Simulation summary

Compound & Space group & Case & Theory & Result \\
\hline
BiSbTe$_3$ & R3m & isolated sheet, 2-layer slab & PBE+D3(BJ) & mean distance to the closest neighbouring atom 3.057 Å; distance between the outermost atomic planes 17.56 Å; avg. interlayer spacing 10.10 Å \\
PtCuAl$_3$ (11$\bar{2}$0) surface & P3m1 & t$_{film}$ = 4.2 Å & PBE & mean distance to the closest neighbouring atom 2.523 Å; z$_{max}$ − z$_{min}$ of the slab's atomic positions 2.221 Å; closest atom–atom distance 2.506 Å \\
rock-salt MgO (110) surface & - & t$_{film}$ = 16.5 Å & PBE & mean distance to the closest neighbouring atom 2.085 Å; z$_{max}$ − z$_{min}$ of the slab's atomic positions 14.95 Å; closest atom–atom distance 2.019 Å \\
MoIr (10$\bar{1}$0) surface & R$\bar{3}$m & t$_{film}$ = 3.9 Å & PBEsol & mean distance to the closest neighbouring atom 2.569 Å; z$_{max}$ − z$_{min}$ of the slab's atomic positions 2.787 Å; closest atom–atom distance 2.558 Å \\
AgCrSeTe (11$\bar{2}$0) surface & R3m & t$_{film}$ = 3.8 Å & LDA & mean distance to the closest neighbouring atom 2.469 Å; z$_{max}$ − z$_{min}$ of the slab's atomic positions 2.407 Å; closest atom–atom distance 2.374 Å \\
HfSn$_2$S$_5$Se & Cm & isolated sheet, 2-layer slab & r²SCAN+D3(BJ) & mean distance to the closest neighbouring atom 2.562 Å; distance between the outermost atomic planes 9.161 Å; avg. interlayer spacing 6.049 Å \\
TiMoN (100) surface & I$\bar{4}$m2 & t$_{film}$ = 4.2 Å & PBEsol & mean distance to the closest neighbouring atom 2.025 Å; z$_{max}$ − z$_{min}$ of the slab's atomic positions 2.827 Å; closest atom–atom distance 1.997 Å \\
TaC & - & (001) surface slab, thickness ~11 Å, Nb replacing the outermost Ta atoms & PBE & mean distance to the closest neighbouring atom 2.189 Å; distance between the outermost atomic planes 9.054 Å; substituent–host nearest-neighbor distance in the film 2.113 Å \\